Calculated properties

AuAg2Pd6Lu3 (C2/m); vdW-DF2 (remark: doubtful: it includes the strain energy of another functional's geometry); mixing enthalpy with respect to P4/mmm LuPd2Ag and P4/mmm LuPd2Au 0.467 meV per atom